Simulation summary

r2SCAN meta-GGA run on molybdenum monocarbide (P-6m2, no. 187), F interstitial defect, F2 partial pressure of 1 bar, provided no compound precipitates (remark: not checked against measurements) finished: base-10 logarithm of the solid solubility of fluorine at 100 °C in atoms per matrix atom = -32.6, base-10 logarithm of the solid solubility of fluorine at 400 °C in atoms per matrix atom = -20.0, base-10 logarithm of the solid solubility of fluorine at 800 °C in atoms per matrix atom = -14.1
RPBE on rescaled r2SCAN geometries run on diniobium nitride (P-31m, no. 162), F interstitial defect, HF and H2 partial pressures of 1 bar each, compound formation neglected (remark: not checked against measurements) finished: base-10 logarithm of the solid solubility of fluorine at 100 °C in atoms per matrix atom = -40.7, base-10 logarithm of the solid solubility of fluorine at 400 °C in atoms per matrix atom = -24.8, base-10 logarithm of the solid solubility of fluorine at 800 °C in atoms per matrix atom = -17.3